WMoGaB$_2$ (Pmmn), neutral $\mathrm{v_{Ga}}$ center, Ga-rich by DFT-r2SCAN -> formation energy 0.00 eV
PrLuO$_3$ (Pnma), neutral $\mathrm{v_{Lu}}$ center, Lu-rich by DFT-r2SCAN -> formation energy 13.90 eV
Sr$_6$YPd$_{17}$ (R3m), neutral $\mathrm{v_{Pd}}$ center, Pd-rich by DFT-r2SCAN -> formation energy 0.16 eV
Ac$_2$Si$_2$S$_7$ (P2$_1$/c), neutral $\mathrm{v_{Si}}$ center, Si-rich by DFT-r2SCAN -> formation energy 3.75 eV
CaAl$_2$Te$_4$ (I422), neutral $\mathrm{v_{Te}}$ center, Te-rich by DFT-r2SCAN -> formation energy 2.60 eV
Sc$_4$SbO$_4$(AsO$_4$)$_3$ (P-4m2), neutral $\mathrm{v_{O}}$ center, O-rich by DFT-r2SCAN -> formation energy 1.80 eV
Tl$_8$Ru$_8$O$_{27}$ (P-4m2), neutral $\mathrm{v_{O}}$ center, O-rich by DFT-r2SCAN -> formation energy 0.83 eV
Pb$_3$HgRu$_4$O$_{14}$ (C2), neutral $\mathrm{v_{O}}$ center, O-rich by DFT-r2SCAN -> formation energy 1.17 eV
Mg$_{13}$Ti$_3$O$_{14}$ (Pm-3m), neutral $\mathrm{v_{Ti}}$ center, Ti-rich by DFT-r2SCAN -> formation energy 1.12 eV
ScAl (Pbam), neutral $\mathrm{v_{Sc}}$ center, Sc-rich by DFT-r2SCAN -> formation energy 1.90 eV
NiGa$_2$ (I4/mmm), neutral $\mathrm{v_{Ni}}$ center, Ni-rich by DFT-r2SCAN -> formation energy 1.36 eV
Li$_2$MgHfZrN$_4$ (R3m), neutral $\mathrm{v_{N}}$ center, N-rich by DFT-r2SCAN -> formation energy 4.11 eV